Simulation summary

r2SCAN+rVV10 predicts that Ba2GeSbAs (P2_1/m) has a theoretical band gap with SOC of 0.00 eV.

r2SCAN+rVV10 gives Mg5Al2Sb6 (Pbam) a theoretical band gap with SOC of 0.00 eV.

r2SCAN+rVV10 predicts that Y2Au2Bi (P4/mbm) has a theoretical band gap with SOC of 0.00 eV.

r2SCAN predicts that Th2CF2 (P-3m1) has a theoretical band gap with SOC of 0.00 eV.

r2SCAN predicts that Ta3AsTe3 (P63/m) has a theoretical band gap with SOC of 0.00 eV.

r2SCAN+rVV10 predicts that La3Sb2Se (Fddd) has a theoretical band gap with SOC of 0.00 eV.

r2SCAN gives K4CaPu3O12 (Im-3m) a theoretical band gap with SOC of 0.15 eV.

r2SCAN gives TaFeIrPt (Pmmm) a theoretical band gap with SOC of 0.00 eV.

r2SCAN gives YHf2N3 (Immm) a theoretical band gap with SOC of 0.00 eV.

HSE06 gives Ba2PtSn (P2_1/m) a theoretical band gap with SOC of 0.00 eV.

HSE06 predicts that PdSnAs (P2_1/c) has a theoretical band gap with SOC of 0.00 eV.

HSE06 predicts that 1T-PtSe2 (P-3m1) has a theoretical band gap with SOC of 0.00 eV. As measured, PtSe2 (1T, P-3m1) has a band gap of 0.62 eV (film, bilayer, scanning tunneling spectroscopy).

r2SCAN predicts that Sc4Pd3Au (R-3m) has a theoretical band gap with SOC of 0.00 eV.

r2SCAN predicts that SrZnIn2Sn (I4mm) has a theoretical band gap with SOC of 0.00 eV.

r2SCAN predicts that Ba2AlSn2 (Ibam) has a theoretical band gap with SOC of 0.00 eV.

r2SCAN gives TaNi5Al4 (P4/mmm) a theoretical band gap with SOC of 0.00 eV.